{"formula": "amorphous InZnO_x (In/Zn = 1/2)", "case": "O atom (bonded to 2 In and 3 Zn at 2.11 to 2.21 Å), quenched sample no. 3, free of defects", "xc": "r2SCAN with semicore states", "remark": "such values missed their lab check; a learned potential made the glass", "C_Q(¹⁷O) [MHz]": -1.68}
{"formula": "surface reaction CH₃OH(ads) → CH₃(ads) + OH(ads) on PF₃-covered Rh(111) (3.0 PF₃ per nm²)", "case": "surface cell area 1.01 nm²", "xc": "rev-vdW-DF2", "d(C–O) at the transition state for the bond being cleaved [Å]": 1.97, "modulus of the imaginary harmonic frequency of the transition structure on a rigid slab [cm^-1]": 555, "Q_ads^TS (Bader, net) [e]": -0.09, "ZPE correction to E_a,fwd [eV]": -0.13}
{"formula": "YAl3N4", "sg": "Cm", "case": "Re on Al's site, an ordered alloy, on the 2a site with 4 N neighbours at a mean 1.96 Å", "xc": "r2SCAN with HSE06 band edges", "remark": "spin-orbit coupling matters here, and is left out; less sure for a partly filled d or f shell; a charge may not be stable; the host's gap may be too narrow", "(2+/+) charge transition level above the VBM [eV]": 2.21, "(2+/+) charge transition level below the CBM [eV]": 1.50, "(+/0) charge transition level above the VBM [eV]": 2.42, "(+/0) charge transition level below the CBM [eV]": 1.29, "(−/2−) charge transition level above the VBM [eV]": 3.52, "(−/2−) charge transition level below the CBM [eV]": 0.19}
{"formula": "single hafnium adatom supported on monolayer SnS₂ in the 1T phase", "xc": "HSE06+D3(BJ)//r2SCAN+rVV10", "remark": "the same calculation in r2SCAN+rVV10 missed its lab check on metal adatoms; the program warned about an electronic state; may depend on the cell and k-mesh", "E_ad, free-atom reference (negative for exothermic adsorption) [eV]": -6.345}
{"formula": "hexafluorobutadiene adsorbed on Ge(100)-(2×1), with one OH and one H on each dimer, and every OH on the same side of the row", "case": "undissociated, 0.78 molecules/nm²", "xc": "rev-vdW-DF2//r2SCAN+rVV10", "remark": "not checked against measurements; at best metastable, as a reacted form is lower in r2SCAN+rVV10", "energy of adsorption, negative when adsorption is favorable [eV]": -0.36}
{"formula": "amorphous indium gallium zinc oxide with an atomic ratio of In:Ga:Zn = 10:1:1", "case": "O atom (bonded to 3 In and 1 Zn; 3.49 Å from the defect) at interstitial H (charge +1; as a hydroxyl; nearest metals Zn at 2.5 Å, In at 2.8 Å, In at 2.9 Å, In at 2.9 Å and In at 3.0 Å)", "xc": "r2SCAN meta-GGA", "remark": "not checked against measurements; a learned potential made the glass; without the cell's charged background, about 0.2 eV higher per unit of positive charge; with the core hole its sign may differ", "initial-state O 1s core-level shift (CLS) from the mean O binding energy in the defect-free film [eV]": 0.25, "initial-state O 1s core-level binding energy shift relative to the same atom in the defect-free structure [eV]": -0.03}
{"formula": "dissociation of adsorbed MoF₅ into adsorbed MoF₄ and F on the Mo-covered, Si-terminated Mo₃Si(110) surface (17.7 Mo nm⁻²)", "case": "surface cell area 1.35 nm²", "xc": "rev-vdW-DF2", "remark": "further bonds break past the saddle", "d(Mo–F) at the transition state for the bond being cleaved [Å]": 2.52, "modulus of the imaginary harmonic frequency of the transition structure on a rigid slab [cm^-1]": 57, "Q_ads^TS (Bader, net) [e]": -1.89, "ZPE correction to E_a,fwd [eV]": -0.01}
{"formula": "amorphous indium gallium zinc oxide with an atomic ratio of In:Ga:Zn = 1:4:1", "case": "O atom (bonded to 3 Ga; 2.86 Å from the defect) at interstitial H (charge +1; as a hydroxyl; nearest metals Ga at 2.5 Å, Ga at 2.6 Å, Ga at 2.6 Å, Ga at 3.1 Å and Ga at 3.2 Å)", "xc": "HSE06 on r2SCAN geometries", "remark": "such values missed their lab check; a learned potential made the glass", "C_Q(¹⁷O) [MHz]": 6.02}